Calculated properties

Formula & Space group & System & Functional & Remark & Result \\
\hline
NbV$_4$Pt$_5$ intermetallic & P4/mmm & - & SOGGA & - & density of states within about 0.2 eV of the Fermi energy 0.695 states/eV per atom \\
HfZr2Zn3 & P4/mmm & - & r2SCAN-L & - & computed E$_g$ 0.00 eV \\
rubidium erbium oxide RbErO$_2$ & R$\bar{3}$m & (11$\bar{2}$0) surface, 3.4 Å thin film & HISS & - & ionization potential (IP) 5.28 eV \\
Fe$_3$PtPdNi$_3$ intermetallic & P4mm & Ni$_{\mathrm{Pt}}$[0], periodic cell with 32 atoms & DFT-HSE06 & - & density of states within about 0.4 eV of the Fermi energy 0.352 states/eV per atom; spin polarization near the Fermi level -53.80 %; total spin moment per cell 51.39 μB; largest local spin magnetic moment μ$_{spin}$ 3.501 μB \\
FrYO2 & P63/mmc & (11-20) surface, 3.5 Å film & DFT-r2SCAN & - & ionization potential (IP) 4.00 eV \\
Ca10Bi4O3 & I4/mmm & N substituting for O (6-fold site), 1 in 6 & DFT-r2SCAN & doubtful & substitution energy 2.25 eV \\
ordered Ga$_{0.25}$Al$_{0.75}$As & P3m1 & v$_{\mathrm{Al}}$[0] (site 6 of 6), 64-site supercell, all Δμ = 0 relative to the elemental phases & DFT-HSE06 & doubtful: it includes the strain energy of another functional's geometry & ΔE$_f$ 4.69 eV \\
SrGaSi & P-6m2 & (11-20) surface, 22.9 Å film & r2SCAN+rVV10 & - & γ$_{surf}$ 0.98 J/m^2 \\
B2 PdAl & Pm-3m & Hg substituting for Al, 1 in 16 & DFT-r2SCAN & doubtful & substitution energy 1.69 eV \\
Pd$_6$Au$_5$In intermetallic & Immm & - & PET-OMat-S (machine-learned potential) & - & G$_{Hill}$ 32.93 GPa; polycrystalline Young's modulus (Hill) 91.70 GPa; Poisson's ratio from the Hill-averaged bulk and shear moduli 0.392; v$_L$ (polycrystal) 3.599 km s⁻¹; shear sound speed (polycrystalline) 1.515 km s⁻¹; Debye temperature (elastic) 199.3 K \\
Zr3Ga7 & C2/m & (110) surface, 7.7 Å film & PET-OMat-S (machine-learned potential) & - & γ$_{surf}$ 1.27 J/m^2 \\
magnesium copper vanadium oxide MgCu$_2$V$_2$O$_8$ & C2/m & Cl$_{\mathrm{O}}$ (next to 2 Cu and 1 V), 1 out of 16 & DFT-PBEsol & not the ground state & average of the 3 shortest interatomic distances from the doping site 2.410 angstrom; change in average atomic volume 0.766 % \\
Mg$_6$PtAg$_2$ intermetallic & P$\bar{3}$m1 & (10$\bar{1}$1) surface, 14.7 Å thin film & WC & - & density of states within about 0.2 eV of the Fermi energy 0.397 states/eV per atom \\
MgSO$_4$(100) surface & I4$_1$/amd & 9.9 Å thin film & SevenNet-0+D3(BJ) (machine-learned potential) & - & γ$_{surf}$ 0.51 J/m^2 \\
cesium actinium yttrium sulfide Cs$_2$AcYS$_4$ & P2/m & As$_{\mathrm{S}}$ (next to 2 Ac and 1 Y), 1 out of 16 & DSH & doubtful & computed maximum gap around the Fermi energy 1.916 eV \\
Co3NiPt4 & P1 & - & DFT-r2SCAN & - & density of states within about 0.4 eV of the Fermi energy 0.845 states/eV per atom; spin polarization near the Fermi level -63.89 %; largest local spin magnetic moment μ$_{spin}$ 2.189 μB; E$_{mix}$ (ref. NiPt and CoPt, both C2/m) -5.772 meV/atom \\